Calculations on interstitial B in rhombohedral Bi2Se3 (R-3m) with r2SCAN+rVV10 yield a Bader charge of the B atom in charge state +3 of 0.83 e and a Bader charge of the B atom in charge state +1 of 0.50 e.